| Compound | Space group | System | Theory | Result |
|---|---|---|---|---|
| ZrSe3 (zirconium triselenide) | Cmcm | (010) plane strained biaxially by -3%, remaining dimensions unchanged | r²SCAN+D3(BJ) | near-Fermi-level density of states (DOS, window half-width ≈ 0.2 eV) 0.068 states/eV per atom; strain energy E_s 20.34 meV per atom; mean biaxial stress (tension positive) -4.443 GPa |
| WMo2 | P-1 | - | WC | near-Fermi-level density of states (DOS, window half-width ≈ 0.2 eV) 0.577 states/eV per atom |